Calculated properties

At the r2SCAN+rVV10 level, I4/mmm Mn3Ga(112) on R-3c Al2O3(01-12) (remark: this method failed a lab check: work of separation) shows a work of separation W_sep of 1.30 J m⁻².
At the r2SCAN+rVV10 level, rhombohedral YOF (0001) covered by orthorhombic Pb3O4 (100) shows a work of separation W_sep of 0.44 J m⁻², a shortest nearest-neighbour distance across the interface of 2.40 Å and an interface dipole barrier of 0.06 eV.
At the r2SCAN+rVV10 level, PbFCl-type NdSF (001) covered by cubic CdSe (100) shows a work of separation W_sep of 0.34 J m⁻², a shortest nearest-neighbour distance across the interface of 2.76 Å and an interface dipole barrier of 0.42 eV.
According to r2SCAN+rVV10, orthorhombic Sr2PdO3 (001) covered by tetragonal HfO2 (101) has a work of separation W_sep of 1.25 J m⁻², a shortest nearest-neighbour distance across the interface of 1.99 Å and an interface dipole barrier of 2.34 eV.
According to r2SCAN+rVV10, CsCl-type NdHg (100) covered by cubic Fe (100) has a work of separation W_sep of 2.47 J m⁻², a shortest nearest-neighbour distance across the interface of 2.64 Å and a contact potential across the interface of 0.64 eV.
According to r2SCAN+rVV10, rhombohedral Al2O3 (0001) covered by rhombohedral InSe (0001) has a work of separation W_sep of 0.37 J m⁻², a shortest nearest-neighbour distance across the interface of 2.79 Å and an interface dipole barrier of -0.29 eV.
At the r2SCAN+rVV10 level, orthorhombic CaAg (001) covered by trigonal PtSe2 (0001) shows a work of separation W_sep of 1.28 J m⁻², a shortest nearest-neighbour distance across the interface of 2.64 Å and a contact potential across the interface of 1.80 eV.
At the r2SCAN+rVV10 level, trigonal CdAs2O6 (10-10) covered by tetragonal HgCdTe2 (100) [zincblende (110)] shows a work of separation W_sep of 0.47 J m⁻², a shortest nearest-neighbour distance across the interface of 2.04 Å and an interface dipole barrier of -1.77 eV.
According to r2SCAN+rVV10, orthorhombic Sr2Ge (001) covered by rhombohedral RbLaO2 (10-14) has a work of separation W_sep of 0.59 J m⁻², a shortest nearest-neighbour distance across the interface of 2.41 Å and an interface dipole barrier of -1.06 eV.
According to r2SCAN+rVV10, I-43m Ca4Al6O13(100) on Cmce Ba2PdF6(100) has a work of separation W_sep of 1.48 J m⁻², a shortest nearest-neighbour distance across the interface of 1.76 Å and an interface dipole barrier of 0.17 eV.
According to r2SCAN+rVV10, the SrO (110)/Ir (111) interface (remark: this method failed a lab check: a work of adhesion's change between two substrates) has a work of separation W_sep of 1.44 J m⁻², a work of adhesion (capped at twice the metal surface energy) of 1.44 J m⁻² and a Young's contact angle of 120 °.
At the r2SCAN+rVV10 level, tetragonal AlGaAs2 (112) [zincblende (110)] covered by hexagonal ZnO (11-20) shows a work of separation W_sep of 1.16 J m⁻², a shortest nearest-neighbour distance across the interface of 1.81 Å and an interface dipole barrier of 0.29 eV.
According to r2SCAN+rVV10, tetragonal VNi3 (112) covered by orthorhombic Ni3B (010) has a work of separation W_sep of 5.23 J m⁻², a shortest nearest-neighbour distance across the interface of 2.36 Å and a contact potential across the interface of -0.19 eV.
According to r2SCAN+rVV10, orthorhombic GeSe (100) covered by cubic Li2AgSb (110) has a work of separation W_sep of 0.59 J m⁻², a shortest nearest-neighbour distance across the interface of 2.53 Å and an interface dipole barrier of 0.17 eV.
According to r2SCAN+rVV10, monoclinic BiSe2 (100) covered by orthorhombic ZnSb (010) has a work of separation W_sep of 0.62 J m⁻², a shortest nearest-neighbour distance across the interface of 2.35 Å and an interface dipole barrier of -0.89 eV.
At the r2SCAN+rVV10 level, hexagonal Si3N4 (10-10) covered by cubic MgAg (110) (remark: this method failed a lab check: work of separation) shows a work of separation W_sep of 1.99 J m⁻².
At the r2SCAN+rVV10 level, tetragonal PdS (001) covered by rhombohedral Ni3S2 (10-11) (remark: this method failed a lab check: work of separation) shows a work of separation W_sep of 1.24 J m⁻².
According to r2SCAN+rVV10, Mo(110) on NbB(111) (CrB structure) has a work of separation W_sep of 4.98 J m⁻², a work of adhesion (capped at twice the metal surface energy) of 4.98 J m⁻², a Young's contact angle of 62 ° and an interfacial distance of 1.87 Å.
According to r2SCAN+rVV10, R-3m RbYS2(0001) on P-3m1 BaMg2Bi2(0001) has a work of separation W_sep of 0.17 J m⁻², a shortest nearest-neighbour distance across the interface of 3.62 Å and an interface dipole barrier of -0.87 eV.
According to r2SCAN+rVV10, cubic MgAl2O4 (111) covered by orthorhombic Mg2SiO4 (100) has a work of separation W_sep of 3.05 J m⁻², a shortest nearest-neighbour distance across the interface of 1.86 Å and an interface dipole barrier of -0.13 eV.
At the r2SCAN+rVV10 level, monoclinic ZrO2 (11-1) covered by rhombohedral BaNiF6 (11-20) shows a work of separation W_sep of 0.80 J m⁻², a shortest nearest-neighbour distance across the interface of 2.24 Å and an interface dipole barrier of 0.10 eV.
According to r2SCAN+rVV10, monoclinic ZrSe3 (001) covered by cubic TaC (100) (remark: this method failed a lab check: work of separation) has a work of separation W_sep of 0.90 J m⁻².
According to r2SCAN+rVV10, tetragonal MgH2 (100) covered by body-centered tetragonal In (110) (remark: this method failed a lab check: work of separation) has a work of separation W_sep of 0.25 J m⁻².
According to r2SCAN+rVV10, wurtz-stannite Cu2CdSiS4 (010) covered by δ-NbN (100) (remark: this method failed a lab check: work of separation) has a work of separation W_sep of 0.74 J m⁻².